formula & space group & system & method & remark & result \\
\hline
monoclinic Ga2O3 & - & In-S pair (In_Ga–S_O) & PBE0 & In_Ga–S_O(+4) may not be converged & trap level Et − Ev (+2/+4) 1.50 eV \\
BeSiAsP & Cc & - & r²SCAN with HSE06 band edges & - & p-type limit of EF − EV -0.20 eV; n-type Fermi-level limit below the conduction band edge -0.03 eV \\